First-principles data

Task: estimate the HSE result for ordered Sr0.75Ca0.25Ag2Al2 (space group I4mm).
Answer: density of states within about 0.4 eV of the Fermi level 0.439 states/eV per atom and energy of mixing from SrAg2Al2 and CaAg2Al2 in the P4/nmm structure 0.243 meV/atom

Task: estimate the PET-OMat-S+D3(BJ) (machine-learned potential) result for the (11-20) surface of Hf2PtNiSi2 (space group R3m) (8.3 Å film).
Answer: surface energy 2.52 J/m2

Task: estimate the PBEsol+U result for a sheet of Mn2NiO8.
Answer: electron affinity 6.55 eV

Q: What does GGA-PBEsol give for chalcopyrite CdSiSb2 (remark: doubtful: the gap is so narrow that the bands may be inverted)?
A: The hole mass (harmonic mean over directions) is 0.045 m_e.

Q: What does GGA-PBEsol give for Sc2TiRu3Si3 (space group Amm2)?
A: The volume is 14.6 Å³/atom.

Q: What does r²SCAN give for the (101) face of AuCu (space group I41/amd) (10.3 Å film)?
A: The mean distance to the nearest neighbour is 2.643 Å, the distance between the film's outermost nuclei is 9.240 Å and the shortest distance between two atoms is 2.584 Å.

Q: What does GGA-PBEsol give for substitutional N on the C site in CaMo2Ge2C (space group P4/mmm) (1 in 4)?
A: The density of states within about 0.4 eV of the Fermi level is 0.508 states/eV per atom.

Q: What does HSE give for the (110) surface of SrCa2Au (space group P4mm) (10.6 Å film)?
A: The calculated band gap is 0.00 eV.

Task: estimate the PBEsol+D3(BJ) result for a neutral Cs self-interstitial in Cs2Hg3Se4 (space group C2/m) (36-atom cell, from the pure elements) (remark: doubtful: it includes the strain energy of another functional's geometry).
Answer: defect formation energy -0.49 eV

Task: estimate the HSE06+D3(BJ) result for a sheet of BiTeSe4 (space group P2/m) (2 layers).
Answer: work function 5.93 eV

Q: What does GGA-PBEsol give for the (101) face of Sc4Zn (space group I4/mmm) (12.7 Å film)?
A: The density of states within about 0.2 eV of the Fermi level is 1.532 states/eV per atom.

Task: estimate the GGA-PBEsol result for substitutional S on the Br site (2-fold site) in CsBr3 (space group R-3m) (1 in 24).
Answer: net spin moment of the cell 1 μB and largest spin moment on one atom 0.497 μB